Simulation summary

[r²SCAN] Ni3Rh2 in No. 166: formation energy = 0.04 eV per atom
[r²SCAN] Y2RhCuAl4 in No. 38: formation energy = -0.71 eV per atom